## Ag₃Zn₂F₈ [C2/m, No. 12]
PBEsol results
shortest interatomic distance d_min: 1.996 Å